Task: estimate the r2SCAN result for intermetallic FeIr₆Ga₅ [No. 71].
Answer: magnetisation 0.32 T and spin polarisation at Fermi level -38 %

Q: What does r2SCAN+U give for the rubidium plutonium fluoride Rb₃PuF₆ [No. 5]?
A: The magnetisation is 0.27 T.

Task: estimate the r2SCAN result for PdRuF5 [P-1].
Answer: magnetisation 0.36 T and spin polarisation at Fermi level -100 %

Task: estimate the r2SCAN result for intermetallic Co₂Ni₅Cu [No. 71].
Answer: magnetisation 0.96 T and spin polarisation at Fermi level -66 %

Q: What does r2SCAN give for elpasolite GdNaRb₂F₆?
A: The magnetisation is 0.46 T.

Task: estimate the r2SCAN result for EuBaCl₂F₂ [No. 99].
Answer: magnetisation 0.63 T

Q: What does r2SCAN+U give for BaMgNiF6 [P-31c]?
A: The magnetisation is 0.17 T.

Task: estimate the r2SCAN result for intermetallic Co₃Rh₂ [No. 12].
Answer: magnetisation 1.48 T and spin polarisation at Fermi level -67 %

Q: What does r2SCAN+rVV10 give for the lithium strontium protactinium chloride Li₂SrPaCl₈ [No. 65]?
A: The magnetisation is 0.036 T.

Q: What does r2SCAN+rVV10 give for the nickel manganese telluride NiMnTe₂ [No. 14]?
A: The magnetisation is 0.40 T and the spin polarisation at Fermi level is 56 %.

Q: What does r2SCAN give for GaMo4Se4S4 [F-43m]?
A: The magnetisation is 0.045 T.

Q: What does r2SCAN give for the silver magnesium palladium oxide Ag₄MgPd₃O₈ [No. 12]?
A: The magnetisation is 0.044 T and the spin polarisation at Fermi level is 4 %.